DFT results

| formula | space group | system | method | remark | surface energy γ [J/m2] |
|---|---|---|---|---|---|
| monoclinic CoNi(001) surface | #12 | 7.5 Å thick film | MACE-MPA-0 (machine-learned potential) | - | 2.4 |
| triclinic Pt₄Cu₅Ge(001) surface | #2 | 11.5 Å thick film | HSE06 | doubtful: it includes the strain energy of another functional's geometry | 1.8 |
| trigonal Pb₂SnSSe₂(11-20) surface | #164 | 8.5 Å thick film | LDA | doubtful: it includes the strain energy of another functional's geometry | 0.4 |
| orthorhombic SrMgGe(100) surface | #62 | 3.9 Å thick film | SCAN | doubtful: it includes the strain energy of another functional's geometry | 0.9 |